First-principles data

According to HSE06, Pd on Hf's site in HfZrO4 (space group Cmmm) has a nearest-neighbour Pd–O distance, charge state -3 of 2.19 Å, a palladium displacement from the lattice site in the -3 charge state of 0.00 Å, a nearest-neighbour Pd–O distance, charge state -4 of 2.01 Å and a palladium displacement from the lattice site in the -4 charge state of 1.21 Å.